Calculated properties

revPBE predicts that Sc2PBi [R-3m, no. 166] (remark: doubtful: it includes the strain energy of another functional's geometry) has a formation energy of -1.0 eV per atom.
LDA predicts that a sheet of Al2TeSe (two layers, parallel, Se over Al) has a theoretical band gap of 1.3 eV.
GGA-PBEsol gives Si3CSn2 [Cm, no. 8] a volume of 19 Å³ per atom.
optB88-vdW predicts that an isolated sheet of tungsten disulfide (WS2) (two layers, turned 180°, S over S) has a binding energy of the two layers of 0.301 J/m².
GGA-PBEsol predicts that PtTiSe2Te2 [P3m1, no. 156] (1 + 1 superlattice) (remark: doubtful) has a density of states within about 0.4 eV of the Fermi level of 0.391 states/eV per atom.
LDA predicts that Co2Sb2PS [Pm, no. 6] has a formation energy of -0.4 eV per atom.
HSE06@PBE predicts that an isolated sheet of indium monosulfide (InS) (two layers, parallel, S over In) has a theoretical smallest direct gap of 2.133 eV.
r²SCAN+rVV10 predicts that a sheet of MoS2 (two layers, parallel, S over S) has an ionization potential of 5.9 eV.
GGA-PBE gives Ni2Ru2GeSi3 [Pm, no. 6] a volume of 13 Å³ per atom.
GGA-PBE predicts that an isolated sheet of GeBrI (remark: doubtful: it includes the strain energy of another functional's geometry) has a formation energy of -0.6 eV per atom.
AM05 gives titanium orthosilicate (TiSiO4) [Cmmm, no. 65] a volume of 9 Å³ per atom.
HSE06@PBE gives a sheet of GaS an electron affinity of 3.5 eV.
GLLB-SC gives an isolated sheet of hafnium disulfide (HfS2) (two layers, turned 180°, S over Hf) a theoretical smallest direct gap of 3.153 eV.
WC gives an isolated sheet of tungsten ditelluride (WTe2) (two layers, turned 180°, Te over W) an ionization potential of 4.7 eV.
HSEsol gives an isolated sheet of tin disulfide (SnS2) a theoretical band gap of 2.3 eV.
PET-OMAD-S (machine-learned potential) predicts that V2CP MAX phase has a formation energy of -0.8 eV per atom.
GGA-PBE predicts that GaAlSc2N4 [P4/mmm, no. 123] (1 + 1 superlattice) has a density of 4.790 g/cm³, a mean distance to the nearest neighbour of 2.151 Å, a lattice constant a of 3.091 Å, a lattice constant c of 8.804 Å, a mean distance from Ga to its 6 nearest neighbours of 2.220 Å and a mean distance from Al to its 6 nearest neighbours of 2.162 Å.
GGA-PBEsol gives Cu3PtNiIr [P3m1, no. 156] (1 + 1 superlattice) a density of states within about 0.4 eV of the Fermi level of 0.846 states/eV per atom, a spin polarisation near the Fermi level of -15.02 % and a largest spin moment on one atom of 0.578 μB.
PBE+D3(BJ) predicts that an isolated sheet of Ga2SeS (two layers, parallel, S over a hollow) has a binding energy of the two layers of 0.284 J/m².
AM05 predicts that WMoO6 [P4mm, no. 99] (1 + 1 superlattice) (remark: doubtful: the gap is so narrow that the bands may be crossed or inverted) has a theoretical band gap of 0.1 eV.
GGA-PBEsol gives Mg2Na2SbAs [Pmma, no. 51] (1 + 1 superlattice) a volume of 25 Å³ per atom.
PET-MAD-S 1.6+D3(BJ) (machine-learned potential) gives Ga3In3P2As2Sb2 [Pmm2, no. 25] (1 + 1 superlattice) a volume of 26 Å³ per atom.
PET-OMat-S (machine-learned potential) gives NiFeMn [I4mm, no. 107] (remark: not the ground state) a formation energy of 0.0 eV per atom.
RPBE gives SnZrSe2S2 [P3m1, no. 156] (2 + 2 superlattice) a mean electron effective mass of 0.51 electron masses.